Simulation summary

PdY3 (Pnma) by linear response in LDA => largest Stoner factor 0.75